Calculated properties

We ran r2SCAN on the Al_{Zn} defect (site 2 of 2) in CdHgZn2S4 in P3m1, no. 156 (1 in every 8 substituted) and found that its substitution energy is 0.5 eV.

We ran SevenNet-0 (machine-learned potential) on the P_{C} defect in Nb3CN2 in P-6m2, no. 187 (1 in every 4 substituted) and found that its substitution energy is 0.4 eV.

We ran PBEsol on the Ge_{B} defect in alpha-lithium boron nitride (1 in every 4 substituted) (remark: doubtful) and found that its substitution energy is 4.2 eV.

We ran PBEsol on the Ga_{Ge} defect in GeSi3 in Pmc2_1, no. 26 (1 in every 8 substituted) and found that its substitution energy is 0.5 eV.

We ran PBE on the Cl_{O} defect (site 4 of 5) in W3MoO12 in Amm2, no. 38 (1 in every 24 substituted) (remark: doubtful: it includes the strain energy of another functional's geometry) and found that its substitution energy is 2.0 eV.

When the In_{Ag} defect (site 1 of 2) in 4H hexagonal silver (1 in every 36 substituted) is calculated with PET-OMat-S (machine-learned potential), the substitution energy is -0.4 eV.

When the W_{Ta} defect in TiNb2TaC4 in P2/m, no. 10 (1 in every 4 substituted) is calculated with AM05 (remark: doubtful: it includes the strain energy of another functional's geometry), the substitution energy is 1.5 eV.

We ran PBE on Mg substituting for Ag in AgSbTe2 in R-3m (1 in 7) and found that its substitution energy is -1.1 eV.

We ran MACE-MPA-0 (machine-learned potential) on B substituting for N (next to 2 Hf, 2 Ti and 2 Zr) in HfZr2TiN2 in Amm2 (1 in 8) and found that its substitution energy is 2.6 eV.

When the Br_{Se} defect (next to 2 Ge and 1 Sn) in SnGe3SSe3 in Pm, no. 6 (1 in every 12 substituted) is calculated with MACE-MPA-0 (machine-learned potential) (remark: doubtful: it includes the strain energy of another functional's geometry), the substitution energy is -0.2 eV.

We ran PBE on the Se_{Cl} defect in KZn2BO3Cl2 in R32, no. 155 (1 in every 8 substituted) (remark: doubtful: it includes the strain energy of another functional's geometry) and found that its substitution energy is 3.0 eV.

We ran PET-OMAD-S (machine-learned potential) on the Cd_{Bi} defect in PdBi in P6_3/mmc, no. 194 (1 in every 16 substituted) and found that its substitution energy is 0.3 eV.